Computed values

With PBEsol, we obtain for LiNbO3-type zinc metastannate (+3% biaxial strain in the (11-20) plane, other dimensions held) (remark: doubtful) a static relative permittivity of 21.4.